PBE run on BC2N (Pmm2) finished: first-shell C bond distance (max.) = 1.590 Å
PET-OMat-S (machine-learned potential) run on ordered Hg0.2Cd0.8S (R3m) finished: B0 = 53 GPa
MS2 run on LaNbO4 (P-4m2) (remark: doubtful: it includes the strain energy of another functional's geometry) finished: enthalpy of formation = -2.91 eV/atom
SevenNet-0+D3(BJ) (machine-learned potential) run on YAlO3 (R-3c), biaxially strained by +2.25% in the (0001) plane finished: frequency of the lowest Γ-point optical mode (negative values denote imaginary frequencies) = 36.49 cm^-1